Computed values

Q: What does ωB97M-V/C-PCM//B3LYP-D4 give for the aqueous cleavage of the Si-O bond of Si(OSi(OH)3)(OH)2-OSi(OH)3 (a cluster model of SiO2) by H3PO4 (microsolvated by 3 extra waters, 1 mol/L etchant, associative route) (remark: this method missed its lab check)?
A: The ΔG‡ at 25 °C (maximum rise in G from the reactants or any prior minimum) is 69.2 kJ mol⁻¹ and the base-10 logarithm of the per-bond Eyring rate in s⁻¹ at 25 °C and an etchant concentration of 1 mol L⁻¹ is 0.7.

Q: What does HISS give for H(i)-V(Ga) in alpha-GaN (net spin moment: 1 μB for charge +1, 2 μB for charge 0) (remark: the spin is unsure; may be a broken-symmetry spin state; this method missed its lab check)?
A: The ε(0/+) − Ev is 1.18 eV and the Ec − ε(0/+) is 2.88 eV.